Simulation summary

[DFT (LDA)] NbOI2-type NbOClBr monolayer, Cl/Br bridge-ordered, metals dimerized across Cl, polar initial guess, then relaxed (remark: the same calculation in r2SCAN+rVV10 missed its lab check): polar displacement of the metals along the metal-oxygen chain axis = 0.039 Å